DFT results

* HfO2 (space group Pca21), F on O's site next to Sc on Hf's site, charge -1, spin 1/2, on the O site with 3 Hf at a mean 2.10 Å, about C1 symmetry, nucleus: F with 1 Sc at 2.14 Å and 2 Hf at 2.18 to 2.32 Å, part of the defect, 2.32 Å from the atom with the most spin: PBEsol on HSE06 geometries (remark: this charge is never the stable one; the electron may be partly the host's own) net unpaired spin inside the atomic Voronoi polyhedron 0.068 electrons
* 4H-SiC, Mg substituting for Si next to B substituting for Si, 4H polytype, charge 0, spin 3/2, on the quasi-cubic site of Si and the quasi-cubic site of Si, about C1 symmetry, nucleus: C with 3 Si at 1.85 to 1.87 Å and 1 Mg at 2.12 Å, 3.52 Å from the atom with the most spin, mean of 2 alike: r2SCAN on HSE06 geometries (remark: the ground state is unsure) net unpaired spin inside the atomic Voronoi polyhedron 0.407 electrons